| crystal | space group | theory | ε_1 at 633 nm | imaginary part of the relative permittivity at 633 nm |
|---|---|---|---|---|
| AuBa2Pd6Si | No. 12 | r2SCAN | 1.9 | 20 |
| ErO6ReSr2 | No. 225 | r2SCAN | 3.5 | 0.05 |
| Ba2IrPdAl4 | Amm2 | r2SCAN | -3.2 | 9.1 |
| LaSnSr | No. 194 | r2SCAN | 9.0 | 20 |
| HfRh6Ge4 | P-6m2 | r2SCAN | 3.1 | 23 |
| Bi2K2SSc2 | No. 139 | r²SCAN+rVV10 | 8.6 | 8.5 |
| B2CaLaPd2Pt6 | No. 191 | r2SCAN | -1.6 | 23 |
| Au6Pd5Zr | No. 71 | r2SCAN | -5.3 | 22 |
| YAuZn11 | C2/m | r2SCAN | -8.2 | 25 |
| PdSi3Sr2 | No. 69 | r2SCAN | 1.6 | 10 |
| Pd2Au3Zn4 | C2/m | r2SCAN | -15 | 10 |
| Cu2Gd2Tl | No. 65 | r2SCAN | -1.7 | 14 |
| CaNi4Sn2 | No. 140 | r2SCAN | -1.5 | 9.2 |
| Pt2SbTe | No. 160 | r²SCAN+rVV10 | -13 | 19 |
| NbFe4Zn | F-43m | r2SCAN | 3.2 | 26 |
| Ge2Ni2Np | No. 139 | r2SCAN | 0.11 | 12 |
| Bi2SbSc4Se | No. 10 | r²SCAN+rVV10 | 7.9 | 13 |
| Ir4MgSc3 | No. 166 | r2SCAN | -8.2 | 14 |
| La3N2S | No. 164 | r2SCAN | 3.1 | 0.65 |
| Ca2CuAuAs2 | P-6m2 | r2SCAN | 25 | 14 |
| In3MgNi | No. 11 | r2SCAN | -14 | 26 |
| BaSr2Zn6 | P6/mmm | r2SCAN | -12 | 8.0 |
| Cu(O2)F | C2221 | r²SCAN+rVV10 | -2.8 | 15 |
| ScSn2YZn2 | No. 194 | r2SCAN | 3.0 | 23 |
| AgGa3La2 | No. 156 | r2SCAN | 0.35 | 24 |
| Mg2Ru2As | P4/mbm | r2SCAN | 13 | 18 |
| Ir2Mg3PtY3 | No. 189 | r2SCAN | -5.9 | 20 |
| Nb2Rh2Ti3 | No. 139 | r2SCAN | -12 | 23 |
| LaZn4Si3 | P4/mmm | r2SCAN | -3.1 | 23 |
| GaIn3Mg12 | No. 123 | r2SCAN | -28 | 17 |
| Sb2Si2Ti5 | No. 64 | r2SCAN | 3.1 | 15 |
| Mg8PdIn2 | I4/mmm | r2SCAN | -27 | 29 |